DFT results

(111) facet of Y2O3 in the bixbyite structure, hydroxylated to 3.1 bridging OH per nm², surface Y atom (bonded to 5 O, and to O of the adsorbate; 1.3 Å below the adsorbate-free surface's top heavy atom; one of 2 alike) beside the adsorbed product of the step O-H* + MoO2Cl2 → O-MoO2Cl* + HCl, adsorbed at an areal density of 0.52/nm² | PBEsol ΔSCF on r2SCAN+rVV10 geometries (remark: its lab check passed, but had no case like this; its calibration, in a metal, may not carry over; the product may have lower forms; less sure for a transition metal in a compound) | core-level Y 3d5/2 binding energy (from the vacuum level of the adsorbate-free surface, calibrated to one measured line) 160.03 eV